First-principles data

* adsorbed layer of I atoms on Al/Ir-terminated IrAl(110), 1.02 nm² cell: rev-vdW-DF2 work function (3.9 per nm²) 4.55 eV, mean Bader charge per adsorbate (3.9 per nm²) -0.25 e, work function (4.9 per nm²) 4.80 eV, mean Bader charge per adsorbate (4.9 per nm²) -0.30 e, work function (5.9 per nm²) 4.98 eV, mean Bader charge per adsorbate (5.9 per nm²) -0.33 e
* w-AlN, substitutional B on the Al site, in the growth that favours it most, with chemical potentials relative to the elements of -1.72 eV for B and -2.23 eV for Al: r2SCAN with HSE06 band edges (remark: not checked against measurements) formation energy with Fermi level at valence band top (charge +1) 1.91 eV, formation energy with Fermi level at valence band top (charge 0) 2.05 eV, formation energy with Fermi level at valence band top (charge -1) 8.16 eV, formation energy with Fermi level in mid gap 2.05 eV